Calculations on RuBaO4F (P-1, #2) with r2SCAN yield a magnitude of CQ(Ru) of 105 MHz, a highest pure quadrupole resonance frequency of ruthenium of 31.1 MHz, a main component Vzz of the EFG tensor at F of -1.09 ×10²¹ V/m² and an EFG asymmetry parameter η at the F site of 0.15.
With r2SCAN, we obtain for AuCu2Pt5 (Pbam, #55) a bare Drude plasma energy of 4.74 eV, a minimum principal-axis bare plasma energy ħω_p,min of 4.42 eV, a lowest plasmon energy ħω_pl of 23.04 eV, a plasmonic quality factor −ε1/ε2 at 633 nm of 0.75, a solar absorptivity of the opaque material of 25 % and a T_vis of a 10 nm film of 20 %.
Calculations on Na2HfB2O6 (R-3, #148) with r2SCAN yield a magnitude of CQ(Hf) of 606 MHz, a highest pure quadrupole resonance frequency of hafnium of 130 MHz, a main component Vzz of the EFG tensor at B of 2.77 ×10²¹ V/m², an EFG asymmetry parameter η at the B site of 0.00, a magnitude of CQ(B) of 2.72 MHz and a highest pure quadrupole resonance frequency of boron of 1.36 MHz.
With r2SCAN+rVV10, we obtain for AgIn5S8 (C2) a G-modulus of 15.3 GPa, a Young's modulus E of 40.1 GPa, a Poisson's coefficient ν of 0.31, a ρ of 4.42 g cm⁻³, a hydrostatic bulk modulus of 34.9 GPa and a universal anisotropic index of 1.5. In experiments on AgIn5S8 (spinel, Fd-3m), the density is 4.85 g/cm³ (experimental, not X-ray).